Simulation summary

Within r²SCAN, SnPdMg (space group P-62m) is found to have a ρλ product along the least favorable axis of 19.9 ×10⁻¹⁶ Ω m².

AlInCa2 (space group P4/mmm) was studied in r²SCAN, where its ρλ product along the least favorable axis equals 12.7 ×10⁻¹⁶ Ω m².

Pd6Au5Ge (space group Immm) was studied in r²SCAN, where its ρλ product along the least favorable axis equals 18.2 ×10⁻¹⁶ Ω m².

ZnPt3Ba4 (space group Pmm2) was studied in r²SCAN, where its ρλ product along the least favorable axis equals 45.0 ×10⁻¹⁶ Ω m².

NdCo9Si2 (space group I41/amd) was studied in r²SCAN, where its ρλ product along the least favorable axis equals 23.6 ×10⁻¹⁶ Ω m² and its spin polarization of the current equals 66 %.

V5FrTe8 (space group C2/m) was studied in r2SCAN+rVV10, where its ρλ product along the least favorable axis equals 129 ×10⁻¹⁶ Ω m² and its spin polarization of the current equals 80 %.

Within r²SCAN, Al2Au3Cu (space group C2/m) is found to have a ρλ product along the least favorable axis of 15.1 ×10⁻¹⁶ Ω m².

Within r²SCAN, Hf6O (space group R-3) is found to have a ρλ product along the least favorable axis of 48.1 ×10⁻¹⁶ Ω m².

Ga3Ag4Mg4 (space group C2/m) was studied in r²SCAN, where its ρλ product along the least favorable axis equals 23.9 ×10⁻¹⁶ Ω m².

Y2InSn (space group P21/m) was studied in r²SCAN, where its ρλ product along the least favorable axis equals 48.9 ×10⁻¹⁶ Ω m².

Within r²SCAN, SnNi10P3 (space group P-3m1) is found to have a ρλ product along the least favorable axis of 59.8 ×10⁻¹⁶ Ω m².

Zn2RuLa4 (space group C2/m) was studied in r²SCAN, where its ρλ product along the least favorable axis equals 19.8 ×10⁻¹⁶ Ω m².